## hexagonal La2O3 [P-3m1], Zr on La's site next to a vacancy of O, charge +2, spin 1/2, on the O site with 4 La at a mean 2.39 Å, about C3v symmetry, nucleus: Zr with 6 O at 2.14 to 2.18 Å, part of the defect, 4.04 Å from the atom with the most spin
r²SCAN on HSE06 geometries results
remark: not checked against measurements
⁹¹Zr quadrupole coupling constant CQ: -36.2 MHz

## SiO₂ on Si₀.₇₅Ge₀.₂₅(110) biaxially strained to the Si lattice constant, O atom (bonded to 1 H at 0.97 Å and 2 Si at 1.74 to 1.87 Å; bonded to the added H; 1.0 Å into the amorphous SiO2 from the interface) at interstitial H (charge +1; 1.2 Å into the amorphous SiO2 from the interface) in a stack
PBEsol ΔSCF on HSE06 geometries results
remark: atoms' shifts narrowly missed their lab check; one small model of the interface
O 1s chemical shift from the average binding energy in the bulk-like region of the amorphous SiO₂ in the absence of the defect: 2.01 eV
initial-state part of ΔEB(O 1s) w.r.t. the mean EB of interior sites in amorphous SiO₂ with the defect absent: 2.91 eV
final-state term in ΔEB(O 1s), taking the interior mean of the defect-free amorphous SiO₂ as zero: -0.90 eV

## gallium zinc oxide (amorphous, 1 Ga per 2 Zn), Ga atom (bonded to 4 O; 2.99 Å from the defect) at interstitial H (charge +1; as a hydroxyl; nearest metals Zn at 2.5 Å, Zn at 2.5 Å, Zn at 2.5 Å, Zn at 2.8 Å and Zn at 2.8 Å)
r²SCAN results
remark: not checked against measurements; a learned potential made the glass; without the cell's charged background, about 0.2 eV higher per unit of positive charge; with the core hole its sign may differ
Ga 1s XPS binding energy shift (initial-state approximation) referenced to the mean of all Ga sites in the defect-free film: -0.05 eV
ΔEB(Ga 1s, initial state) with respect to the same site in the defect-free cell: 0.19 eV

## the gas-phase ligand exchange Ru(acac)3 + BH3 → RuH(acac)2 + BH2OC(CH3)(CHC(CH3)(O)), acac: acetylacetonate
ωB97X-D3(BJ) results
bond length r(Ru–O) (reactant 1, reacting bond): 2.00 angstrom
Mayer bond order of the reacting Ru-O bond in the first reactant: 1.09
first reactant's Hirshfeld charge on ruthenium: 0.57 e
reacting B-H bond distance in reactant 2: 1.20 angstrom
Mayer bond order of the reacting B-H bond in the second reactant: 0.98
B Hirshfeld charge (reactant 2): 0.18 e

## W [Im3̄m, no. 229], ordered substitutional alloy with Ti occupying 1/16 of the W sites, W₁₅Ti cell in Pm-3m, no net charge, uniaxial-stress tension in [100], other stress components zero
r²SCAN results
interatomic distance for the most elongated W–W neighbor pair under 12.5% tensile strain: 3.588 angstrom
interatomic distance for the most elongated W–W neighbor pair under 15% tensile strain: 3.673 angstrom
interatomic distance for the most elongated W–W neighbor pair under 16.4% tensile strain: 3.719 angstrom
interatomic distance for the most elongated W–W neighbor pair under 17.5% tensile strain: 3.758 angstrom
interatomic distance for the most elongated W–W neighbor pair under 18.8% tensile strain: 3.800 angstrom
interatomic distance for the most elongated W–W neighbor pair under 20% tensile strain: 3.843 angstrom

## indium gallium oxide (amorphous, 1 In per 5 Ga), O atom (bonded to 1 In and 2 Ga at 1.98 to 2.08 Å), quenched structure 7, no defects
r²SCAN results
remark: such values missed their lab check; a learned potential made the glass
¹⁷O NMR quadrupolar coupling parameter C_Q: -4.13 MHz
quadrupolar asymmetry parameter ηQ: 0.86

## CoCl2 adsorbed on Si-terminated CoSi2(111) precovered with 5.4 Co per nm², 1.12 nm² cell
r²SCAN+rVV10//rev-vdW-DF2 results
remark: the same calculation in rev-vdW-DF2 missed its lab check on clean surfaces
adsorption energy E_ads (negative = bound): -3.84 eV
change in adsorbate binding energy from the clean surface (positive = weakened, negative = strengthened): -0.85 eV

## Sc [P63/mmc], (10-11) surface, 17.6 Å slab, relaxed in the 1×1 cell, cut between atomic planes 2.10 Å apart, for the outermost Sc atom
r²SCAN results
remark: a lower, probably false magnetic state was set aside
outward displacement from the ideal bulk position: -0.15 angstrom
magnitude of the lateral shift from the unrelaxed bulk position: 0.01 angstrom
nearest-neighbor Sc-Sc distance: 3.087 angstrom